Simulation summary

C10H8ClNO2S in P-1, No. 2 | r²SCAN+D3(BJ) (remark: doubtful) | CBM effective mass: 3.32 m₀
wolframite-type TaGaO4 | r²SCAN | formation energy per atom: -2.69 eV per atom
Mg3BeS2Se2 in R3m, No. 160, (10-10) biaxial strain, ε = -1.5% | GGA-PBEsol | mh* (harmonic average over directions): 0.578 m₀ | strain-induced change in total energy: 2.708 meV/atom | ⟨σ∥⟩ (tension positive): -1.269 GPa
CoZnKH6 in P312, No. 149, P = 10 GPa | GGA-PBEsol | calculated band gap: 0.92 eV
Ni2Mg2Si3 in C2/m, No. 12 | MACE-MPA-0 (machine-learned potential) | formation energy per atom: -0.33 eV per atom
B5Al3PSb7 in Pmm2, No. 25, uniaxially strained by -1.6% along [100] | HSE | calculated band gap: 0.00 eV
Cr2PbSrO8 in I-4m2, No. 119 | CAM-B3LYP+SOC (remark: without LO-TO splitting) | highest-frequency Γ mode without LO–TO splitting: 965 1/cm
HfZrSnS3Se3 in Cm | r²SCAN+D3(BJ) | formation energy per atom: -1.28 eV per atom
Hf2Ge in I4/mcm, No. 140, uniaxially strained by +3% along [110] | GGA-PBEsol (remark: doubtful) | strain-induced change in total energy: 10.76 meV/atom
Al3CoTi4 in Cm, No. 8, (001) biaxial strain, ε = -1% | HSE | mean atomic volume: 15.2 Å3/atom
Ti3RuCoCu in I4/mmm | GGA-PBEsol | mean atomic volume: 13.6 Å3/atom
Co7Ge3Si in P-6m2, No. 187 | GGA-PBEsol | net magnetic moment μ: 0.24 μB/atom